Computed values

## interface between Nb0.5Zr0.5O1.37N0.59 and ML WSe2
dielectric-dependent PBE0 results
remark: a learned potential made the glass; this method failed its lab check
theoretical insulator gap: 3.399 eV

## interface between TiO2 and InGaSb2
dielectric-dependent PBE0 results
remark: a learned potential made the glass; this method failed its lab check
theoretical insulator gap: 4.660 eV

## interface between Y0.9Al0.1O1.5 and Si
dielectric-dependent PBE0 results
remark: a learned potential made the glass; this method failed its lab check
theoretical insulator gap: 5.844 eV

## interface between Y0.9Ti0.1O0.94N0.4 and ML WSe2
dielectric-dependent PBE0 results
remark: a learned potential made the glass; this method failed its lab check
theoretical insulator gap: 4.032 eV

## interface between Ga0.9Al0.1O1.5 and Si
dielectric-dependent PBE0 results
remark: a learned potential made the glass; this method failed its lab check
theoretical insulator gap: 4.931 eV

## interface between B0.9Ga0.1O1.5 and 4H-SiC
dielectric-dependent PBE0 results
remark: a learned potential made the glass
theoretical insulator gap: 9.458 eV

## interface between Ga0.7Ta0.3O1.54N0.17 and SiGe
dielectric-dependent PBE0 results
remark: a learned potential made the glass; this method failed its lab check
theoretical insulator gap: 4.976 eV

## interface between Al0.5Si0.5O0.7N0.7 and Si
dielectric-dependent PBE0 results
remark: a learned potential made the glass; this method failed its lab check
theoretical insulator gap: 5.857 eV